formula; system; functional; remark; result
a-Al₂O₃ with OH coverage of 7.2 nm⁻²; "surface O atom (bonded to H and Al, and to Zr of the adsorbate; 0.5 Å below the adsorbate-free surface's top heavy atom) beside reacted Zr(NEtMe)4 (turned into C12H33N4Zr (with H from the slab, on O)), adsorbed at a surface density of 0.45 × 10¹⁴ per cm²"; r2SCAN+rVV10; "one small patch, and a learned potential made the glass; the surface is metastable, as it has a lower form; other products may be lower"; "bond length O-H 0.96 Å; bond length O-Al 1.91 Å; bond length O-Zr (to the adsorbate) 2.24 Å"
bare silicon (111) in the adatom and rest-atom (2×2) reconstruction; O atom (bonded to H and C, and to Si of the surface) of intact adsorbed MeOH, adsorbed at a surface density of 0.65 × 10¹⁴ per cm²; r2SCAN+rVV10; the real surface's full reconstruction is left out; "bond length O-H 0.97 Å; bond length O-C 1.46 Å; bond length O-Si (to the surface) 2.01 Å; height above the adsorbate-free surface's top heavy atom 2.0 Å"
hydroxylated hexagonal La2O3(0001), with 10.0 OH per nm²; "surface O atom (bonded to H and 2 La, and to Zr of the adsorbate; donating an H bond to O; level with the adsorbate-free surface's top heavy atom; one of 2 alike) beside the adsorbed product of the step O-H* + ZrCl4 → O-ZrCl3* + HCl, coverage 0.83 per nm²"; r2SCAN+rVV10; "one of several forms of this termination; the surface is metastable, as it has a lower form; the product may have lower forms"; "bond length O-H 0.97 Å; shortest bond length O-La 2.53 Å; longest bond length O-La 2.92 Å; bond length O-Zr (to the adsorbate) 2.14 Å; hydrogen-bond length from H to its acceptor (donated to O) 2.11 Å"
zinc-blende ZnS(110), with one H2S for each top Zn, a third of them split into SH and H; "O atom (in OH; bonded to H, and to S of the surface; accepting an H bond from S, donating an H bond to S) of reacted atomic O (turned into OH (with H from the slab, on S)), coverage 0.82 per nm²"; r2SCAN+rVV10; "the surface is metastable, as it has a lower form; other products may be lower"; "bond length O-H 1.02 Å; bond length O-S (to the surface) 1.64 Å; hydrogen-bond length from H to its acceptor (accepted from S) 1.98 Å; hydrogen-bond length from H to its acceptor (donated to S) 1.98 Å; height above the adsorbate-free surface's top heavy atom 0.3 Å"
hydroxylated m-HfO₂(1̄11) with 2.3 terminal OH, 2.3 bridging OH and 2.3 H₂O per nm²; "surface O atom (bonded to H and Hf, and to Mg of the adsorbate; level with the adsorbate-free surface's top heavy atom) beside the adsorbed product of the step O-H* + MgCp2 → O-Mg(C5H5)* + CpH, adsorbed at a surface density of 0.76 × 10¹⁴ per cm²"; r2SCAN+rVV10; the product may have lower forms; "bond length O-H 0.96 Å; bond length O-Hf 2.11 Å; bond length O-Mg (to the adsorbate) 1.94 Å"
silylated SiO₂ (α-cristobalite, (101) face) with 2.4 –OSi(CH₃)₃ and 2.4 residual OH per nm²; "O atom (in a molecule with no bond to the surface; bonded to H and P; donating an H bond to O; one of 2 alike) of intact adsorbed BuPO3H2, adsorbed at a surface density of 0.61 × 10¹⁴ per cm²"; r2SCAN+rVV10; one of several forms of this termination; "bond length O-H 0.99 Å; bond length O-P 1.58 Å; hydrogen-bond length from H to its acceptor (donated to O) 1.71 Å; height above the adsorbate-free surface's top heavy atom -1.0 Å"
In₂O₃(111) (bixbyite, fluorinated, bridging F at 3.4 nm⁻²); "surface O atom (bonded to H and 3 In; donating an H bond to O; 0.9 Å below the adsorbate-free surface's top heavy atom) beside reacted acetylacetone (enol) (split into C5H7O2 (on In) and H (on O)), adsorbed at a surface density of 0.56 × 10¹⁴ per cm²"; r2SCAN+rVV10; other products may be lower; "bond length O-H 0.98 Å; shortest bond length O-In 2.18 Å; longest bond length O-In 2.37 Å; hydrogen-bond length from H to its acceptor (donated to O) 1.86 Å"
hydroxylated wurtzite ZnO(0001), with 5.6 bridging OH per nm²; "surface O atom (bonded to H and Zn, and to In of the adsorbate; 0.5 Å above the adsorbate-free surface's top heavy atom) beside the adsorbed product of the step O-H* + In(acac)3 → O-In(acac)2* + Hacac, coverage 0.92 per nm²"; r2SCAN+rVV10; "the slab has an unscreened polarization field; the product may have lower forms"; "bond length O-H 0.96 Å; bond length O-Zn 1.99 Å; bond length O-In (to the adsorbate) 2.17 Å"